Q: What does DFT-PBEsol give for the (1 0 0) face of YAgS2 [C2] (film 13.3 angstroms in thickness)?
A: The electron affinity is 4.54 eV.